First-principles data

Calculations on La<sub>2</sub>ON (P4/mmm, #123) with DFT (r2SCAN) yield a density of 7.18 g/cm³, a decomposition energy (negative if stable) of -54 meV/atom, a cohesive energy of 6.22 eV/atom and a DOS at E<sub>F</sub> of 0.29 per eV per atom.
With DFT (r2SCAN), we obtain for BaMgPF (P4/nmm, #129) a density of 3.96 g/cm³, a decomposition energy (negative if stable) of -30 meV/atom and a cohesive energy of 4.31 eV/atom.
With DFT (r2SCAN), we obtain for Re<sub>47</sub>Pt (P-62m, #189) a density of 21.05 g/cm³, a decomposition energy (negative if stable) of 8 meV/atom and a DOS at E<sub>F</sub> of 0.74 per eV per atom.
With DFT (r2SCAN), we obtain for KLiO (Cmce, #64) a density of 2.16 g/cm³, a decomposition energy (negative if stable) of 204 meV/atom and a cohesive energy of 3.13 eV/atom.
With DFT (r2SCAN), we obtain for Mg<sub>2</sub>ZnO<sub>3</sub> (I4/mmm, #139) a density of 4.75 g/cm³, a decomposition energy (negative if stable) of 32 meV/atom and a cohesive energy of 4.73 eV/atom.
With DFT (r2SCAN), we obtain for ScHf<sub>2</sub>As<sub>3</sub>Se<sub>6</sub> (P-31m, #162) a density of 5.99 g/cm³, a cohesive energy of 4.53 eV/atom and a DOS at E<sub>F</sub> of 0.193 per eV per atom.
Calculations on Ca<sub>5</sub>Pd<sub>2</sub>Tl (I4/mcm, #140) with DFT (r2SCAN) yield a density of 4.57 g/cm³, a decomposition energy (negative if stable) of -31 meV/atom, a cohesive energy of 3.17 eV/atom and a DOS at E<sub>F</sub> of 0.27 per eV per atom.
Calculations on Ge2TeSeS2 (C2, No. 5) with r2SCAN+rVV10 yield a density of 4.22 g/cm³, a decomposition energy (negative if stable) of 20 meV/atom and a cohesive energy of 3.51 eV/atom.